Neutral antisite tin on the copper sublattice (site 3 of 3) in NiAu4Cu3Sn4 in Pmmm (24 atoms per supercell, pure elements as reference) was studied in hybrid DFT (HSE06) (remark: doubtful: it includes the strain energy of another functional's geometry), where its E_form equals 1.23 eV. A neutral aluminum monovacancy in InAlPAs in I212121 (32 atoms per supercell, pure elements as reference) was studied in SevenNet-l3i5 (machine-learned potential), where its E_form equals 3.03 eV. Within DFT (r2SCAN), a neutral Ga-on-Ti antisite in Ti2Ni2Ga in P4/mbm (30-atom cell, from the pure elements) is found to have an E_form of 0.88 eV. A neutral hafnium monovacancy (11-fold site) in Hf6NiSe2 in P31m (27 atoms per supercell, pure elements as reference) was studied in DFT (PBEsol), where its E_form equals 1.75 eV. A neutral tin monovacancy in CaLa2SnN in P4/mmm (30 atoms per supercell, pure elements as reference) was studied in PET-MAD-S 1.6 (machine-learned potential), where its E_form equals 3.87 eV. Within hybrid DFT (HSE06), a neutral barium monovacancy in Ba2LaRuO6 in R-3 (30 atoms per supercell, pure elements as reference) (remark: not the ground state; doubtful: it includes the strain energy of another functional's geometry) is found to have an E_form of 8.70 eV. Within rVV10, neutral interstitial molybdenum in WMo2VTe8 in P-6m2 (36 atoms per supercell, pure elements as reference) is found to have an E_form of 1.33 eV. Neutral antisite aluminum on the plutonium sublattice in PuAl2 in Fd-3m (24-atom supercell, Pu-rich conditions) was studied in AM05 (remark: doubtful: it includes the strain energy of another functional's geometry), where its E_form equals 2.17 eV. Within DFT (r2SCAN), a neutral cadmium monovacancy (site 1 of 8) in Cd8S3Se5 in P3m1 (48 atoms per supercell, pure elements as reference) is found to have an E_form of 4.34 eV. Within hybrid DFT (HSE06), neutral antisite magnesium on the yttrium sublattice in Mg3Y3IrAgCu in P3 (27 atoms per supercell, pure elements as reference) (remark: doubtful: it includes the strain energy of another functional's geometry) is found to have an E_form of 0.80 eV. Within DFT (r2SCAN), neutral antisite germanium on the niobium sublattice in half-Heusler NbIrGe (24 atoms per supercell, pure elements as reference) is found to have an E_form of 2.39 eV. Neutral carbon at an interstitial site in Pd6Sn2P in P31m (27 atoms per supercell, pure elements as reference) was studied in rev-vdW-DF2 (remark: doubtful: it includes the strain energy of another functional's geometry), where its E_form equals 3.93 eV. Neutral antisite bismuth on the lanthanum sublattice in Rb2LaBiSe4 in P2/m (32 atoms per supercell, pure elements as reference) was studied in DFT-LDA (remark: doubtful: it includes the strain energy of another functional's geometry), where its E_form equals 4.07 eV. Within hybrid DFT (HSE06), a neutral S vacancy (site 2 of 5) in Cd5ZnS5Te in P3m1 (36-atom cell, from the pure elements) (remark: doubtful: it includes the strain energy of another functional's geometry) is found to have an E_form of 3.13 eV. Within vdW-DF3-opt2, a neutral tellurium monovacancy (next to 2 Ca, 3 Sn and 1 Sr) in SrCaSn2Te4 in P2/m (32 atoms per supercell, pure elements as reference) (remark: doubtful: it includes the strain energy of another functional's geometry) is found to have an E_form of 2.92 eV. A neutral Sn vacancy (site 3 of 4) in Sr3Cu2Sn7 in P2/m (24-atom cell, from the pure elements) was studied in optB88-vdW (remark: doubtful: it includes the strain energy of another functional's geometry), where its E_form equals 0.62 eV. Within r²SCAN+SOC, neutral antisite silver on the bismuth sublattice in Pd6AgBi in P4/mmm (32 atoms per supercell, pure elements as reference) (remark: doubtful: it includes the strain energy of another functional's geometry) is found to have an E_form of 0.88 eV. Neutral antisite yttrium on the calcium sublattice (site 1 of 2) in SrCa2YSe4 in P2/m (32 atoms per supercell, pure elements as reference) was studied in MS-B86bl (remark: doubtful: it includes the strain energy of another functional's geometry), where its E_form equals 0.65 eV. Within hybrid DFT (HSE06), neutral antisite arsenic on the beryllium sublattice in SrBeAsH in P4/nmm (32 atoms per supercell, pure elements as reference) (remark: doubtful: it includes the strain energy of another functional's geometry) is found to have an E_form of 3.46 eV. Within DFT (r2SCAN), neutral antisite zinc on the mercury sublattice (site 2 of 2) in Cd5Hg2ZnS8 in Cm (48 atoms per supercell, pure elements as reference) is found to have an E_form of -1.43 eV. A neutral selenium monovacancy (next to 2 Hf and 1 V) in a sheet of HfTiV2Se8 (36 atoms per supercell, pure elements as reference) was studied in DFT (r2SCAN) (remark: doubtful: it includes the strain energy of another functional's geometry), where its E_form equals 1.84 eV. Neutral interstitial silicon in Y2Ir4GeSi3 in P-4m2 (30 atoms per supercell, pure elements as reference) was studied in DFT (r2SCAN), where its E_form equals 2.24 eV. Within r²SCAN+rVV10, a neutral nickel monovacancy (site 2 of 3) in Y2MnNi4P3 in P-4m2 (40 atoms per supercell, pure elements as reference) (remark: doubtful: it includes the strain energy of another functional's geometry) is found to have an E_form of 1.11 eV. Within DFT (r2SCAN), a neutral oxygen monovacancy (next to 1 Sc and 1 Zr) in Ba3ScZr2O9 in P-3m1 (30 atoms per supercell, pure elements as reference) (remark: doubtful: it includes the strain energy of another functional's geometry) is found to have an E_form of 0.33 eV. Within optB88-vdW, neutral antisite ruthenium on the gallium sublattice (5-fold site) in LaRuNiGa2 in P4/nmm (30 atoms per supercell, pure elements as reference) (remark: doubtful: it includes the strain energy of another functional's geometry) is found to have an E_form of 1.37 eV. A neutral gallium monovacancy (site 3 of 3) in In3Ga3SeTe5 in Cm (36 atoms per supercell, pure elements as reference) was studied in PET-MAD-S 1.6+D3(BJ) (machine-learned potential), where its E_form equals 1.83 eV. Within hybrid DFT (HSE06), a neutral zinc monovacancy in SrZnBiSb in C2/m (32 atoms per supercell, pure elements as reference) (remark: doubtful: it includes the strain energy of another functional's geometry) is found to have an E_form of 0.65 eV. A neutral germanium monovacancy (site 2 of 2) in Ge3SiC4 in P-6m2 (32 atoms per supercell, pure elements as reference) was studied in r²SCAN+D3(BJ), where its E_form equals 5.06 eV. Within vdW-DF-C09, neutral interstitial zirconium in ZrNiSi in Imm2 (24 atoms per supercell, pure elements as reference) (remark: doubtful: it includes the strain energy of another functional's geometry) is found to have an E_form of 3.75 eV. A neutral platinum monovacancy in HfPtNiZn in F-43m (32 atoms per supercell, pure elements as reference) was studied in DFT (PBEsol), where its E_form equals 2.12 eV. Neutral antisite platinum on the palladium sublattice in PtPdIn in C2/m (36 atoms per supercell, pure elements as reference) was studied in PET-OMAD-S (machine-learned potential), where its E_form equals 0.23 eV. A neutral silver monovacancy (site 1 of 3) in La4PdAg3 in Pmm2 (32 atoms per supercell, pure elements as reference) was studied in PET-MAD-S 1.6 (machine-learned potential), where its E_form equals 0.96 eV.